Calculated properties

1. BaAgSbSe3 (P21/m, No. 11), (001) surface plane, 9.0 Å film: DFT-PBEsol calculated VBM–CBM gap 1.34 eV
2. SrCoAsO6 (P312), (11-20) surface, 9.7 Å film: DFT-PBEsol (remark: doubtful: the gap is so narrow that the bands may be crossed or inverted) calculated VBM–CBM gap 0.07 eV
3. Sc2Hf2Zr (R-3m), (10-11) surface, 8.2 Å film: DFT-HSE06 calculated VBM–CBM gap 0.00 eV
4. Ta3Ru (Fm-3m), (110) surface, 4.5 Å film: DFT-HSE06 calculated VBM–CBM gap 0.00 eV
5. UV2O6 (C2/m): mTASK (remark: doubtful) calculated VBM–CBM gap 0.00 eV
6. intermetallic Mg5In2Ga (I4/mmm, No. 139): DFT-HSE06 calculated VBM–CBM gap 0.00 eV
7. BaScAs (barium scandium arsenide) (P4/nmm, No. 129), (101) surface plane, 7.9 Å film: DFT-PBEsol calculated VBM–CBM gap 0.00 eV
8. TiSi2-type titanium digermanide, (010) surface plane, 6.4 Å film: DFT-PBEsol calculated VBM–CBM gap 0.00 eV [experimental value: bulk TiGe2 (Fddd): band gap 0 eV (metallic, no gap)]
9. Ni8SiGe7 (R3, No. 146): PBEsol+DMFT calculated VBM–CBM gap 0.00 eV
10. Ga4Se3S (C2/m, No. 12), two-dimensional (2D) nanosheet, 1 layer: HSE06+D3(BJ) calculated VBM–CBM gap 2.98 eV
11. CdZn2Te3 (Cmc21), (100) surface, 19.7 Å film: DFT-HSE06 calculated VBM–CBM gap 2.28 eV
12. intermetallic MgAg3Zn3 (P63/m, No. 176): HSE12 calculated VBM–CBM gap 0.00 eV
13. intermetallic Ag6InAl (R-3, No. 148), (11-20) surface plane, 3.8 Å film: DFT-HSE06 calculated VBM–CBM gap 0.00 eV
14. GdCuO3 (gadolinium copper oxide) (Pnma, No. 62), (100) surface plane, 12.5 Å film: HISS calculated VBM–CBM gap 2.02 eV
15. ZrSeTe (P63mc, No. 186): DFT-r2SCAN (remark: doubtful: so small a gap may close between the k-points) calculated VBM–CBM gap 0.02 eV
16. Ti4NbN4 (titanium niobium nitride) (I4/m, No. 87): DFT-HSE06 calculated VBM–CBM gap 0.00 eV